[r2SCAN] diamond cubic Si [Fd-3m], Au on Si's site next to Ge on Si's site, net spin 3 μB at charge 0 and 2 μB at charge -1, in a metastable form at charge -1 (remark: the spin is unsure; the pair isn't bound at some charges; the carrier changes its orbital on the way; from an extrapolated curve; such barriers missed their lab check, and real ones can be far lower): ΔE_b for electron capture, q = 0 (classical, from potential energy curves along the configuration coordinate) = 0.01 eV, classical hole capture barrier at charge -1 from the configuration coordinate diagram = 0.46 eV